HSE06 on r²SCAN geometries gives the (111) CTB in cadmium selenide in F-43m, No. 216 (rotational twin, periodic array with a spacing of 36 Å) (remark: not checked against measurements; a shift away from the gap comes only from the repetition) a calculated bandgap narrowing of -0.006 eV, a ΔE_v relative to the perfect crystal of 0.000 eV and a CBM shift relative to the perfect crystal of 0.006 eV.